Simulation summary

DFT (LDA) run on hexagonal Pt2Sn3 [P6_3/mmc, No. 194] (remark: doubtful: it includes the strain energy of another functional's geometry) finished: formation energy = -0.48 eV atom⁻¹
DFT-PBE run on monoclinic Sr4AlNbO8 [C2/m, No. 12] finished: formation energy = -2.91 eV atom⁻¹
rev-vdW-DF2 run on Ge2ZnO3 [C2/m] (remark: doubtful: it includes the strain energy of another functional's geometry) finished: formation energy = -1.27 eV atom⁻¹
AM05 run on rhombohedral LaLuAl2O6 [R32, No. 155] (remark: doubtful: it includes the strain energy of another functional's geometry) finished: formation energy = -3.32 eV atom⁻¹
DFT (r2SCAN) run on rhombohedral Hf2CN [R-3m, No. 166] (remark: doubtful: it includes the strain energy of another functional's geometry) finished: formation energy = -1.65 eV atom⁻¹
PBE+rVV10L run on monoclinic HfZr3O8 [C2/c, No. 15] (remark: doubtful: it includes the strain energy of another functional's geometry) finished: formation energy = -3.52 eV atom⁻¹
DFT-PBEsol run on AlBAs2 [P3m1] (remark: doubtful: it includes the strain energy of another functional's geometry) finished: formation energy = 0.23 eV atom⁻¹
DFT-PBE run on tetragonal PbCdHgSn2S5 [I4mm, No. 107] finished: formation energy = -0.37 eV atom⁻¹
DFT-PBEsol run on Pd3NiGe2Si2 [Pm] finished: formation energy = -0.51 eV atom⁻¹
PW91 run on hexagonal GeMoCS [P-6m2, No. 187] (remark: doubtful: it includes the strain energy of another functional's geometry) finished: formation energy = 0.32 eV atom⁻¹
DFT-PBEsol run on rhombohedral GaAlO3 [R3, No. 146] finished: formation energy = -2.48 eV atom⁻¹
DFT-PBE run on orthorhombic LaTaO4 [Cmmm, No. 65] finished: formation energy = -3.03 eV atom⁻¹
MACE-MPA-0 (machine-learned potential) run on monoclinic Nb2PtNiSi2 [P2_1/m, No. 11] finished: formation energy = -0.78 eV atom⁻¹
DFT-PBE run on rhombohedral InGaAl3As5 [R3m, No. 160] finished: formation energy = -0.39 eV atom⁻¹
PET-OMAD-S (machine-learned potential) run on Ru4PbSi3 [R3] finished: formation energy = -0.26 eV atom⁻¹
PBE+D3(BJ) run on hexagonal TaSTe [P-6m2, No. 187] finished: formation energy = -0.72 eV atom⁻¹
DFT-PBE run on hexagonal Ta2MoN3 [P-6, No. 174] finished: formation energy = -0.81 eV atom⁻¹
DFT-PBE run on monoclinic InAlO3 [Cm, No. 8] finished: formation energy = -2.14 eV atom⁻¹
DFT (LDA) run on tetradymite-type Sb2SeTe2 [R-3m] finished: formation energy = -0.20 eV atom⁻¹
PET-OMat-S+D3(BJ) (machine-learned potential) run on orthorhombic In4PAs2Sb [Amm2, No. 38] finished: formation energy = -0.11 eV atom⁻¹
DFT-PBE run on rhombohedral Sn3PO4F3 [R3, No. 146] finished: formation energy = -2.00 eV atom⁻¹
MACE-MPA-0 (machine-learned potential) run on trigonal Tl2LiInCl6 [P-3m1, No. 164] finished: formation energy = -1.34 eV atom⁻¹
RPBE run on LaNi2SnSi [I4mm] (remark: doubtful: it includes the strain energy of another functional's geometry) finished: formation energy = -0.54 eV atom⁻¹
DFT-PBEsol run on trigonal CO2 [P3_221, No. 154] finished: formation energy = -0.90 eV atom⁻¹